Crystal & Symmetry & System & Theory & Result & expt. \\
\hline
orthorhombic Sc-Fe-Ga compound ScFe6Ga6 & No. 71 & - & DFT-r2SCAN & bulk modulus 131 GPa & - \\
hexagonal CdSe & - & temperature: 300, grain: 20 & DFT-PBEsol & lattice thermal conductivity along c at 300 K by the Boltzmann equation in PBEsol 6.98 W/(m K) & thermal conductivity 6.9 W/(m K) (hexagonal, single crystal, along c) \\